First-principles data

## tetragonal Ba2TaSnO6 in P4/mmm, no. 123
HISS results
density of states within about 0.2 eV of the Fermi level: 0.082 states/eV per atom

## cubic NbNiSn in F-43m, no. 216, under an applied pressure of 4.5 GPa
OFR2 results
density of states within about 0.2 eV of the Fermi level: 1.191 states/eV per atom
mean Fermi velocity: 2.332 10⁵ m/s